DFT results

With DFT (PBEsol), we obtain for KH2PO3S [Cm] an enthalpy of formation of -1.6 eV/atom. Calculations on OsV2 [P-3m1] with RPA@r²SCAN (remark: doubtful: it includes the strain energy of another functional's geometry) yield an enthalpy of formation of -0.3 eV/atom.